First-principles data

Ba6SnS8 (Fm-3m) | r2SCAN meta-GGA | E_f -2.03 eV per atom
NiSn (Cmcm) | BEEF-vdW | E_f -0.16 eV per atom; vs measured: NiSn (phase not stated): formation enthalpy -62.7 kJ/mol (298 K)
InGa3AsBi3 (R3m) | r2SCAN+SOC | E_f -0.05 eV per atom
TiSi3C4 (R3m) | LAK (remark: doubtful: it includes the strain energy of another functional's geometry) | E_f -0.22 eV per atom
Cs2MgCdAsP (I212121) | DFT (PBEsol) | E_f -0.55 eV per atom
Pt8Zr (#139) | DFT-LDA (remark: doubtful: it includes the strain energy of another functional's geometry) | E_f -0.51 eV per atom
WAl5 (R-3c) | DFT-LDA | E_f -0.16 eV per atom
Cu3Pd2 (#12) | AM05 | E_f -0.08 eV per atom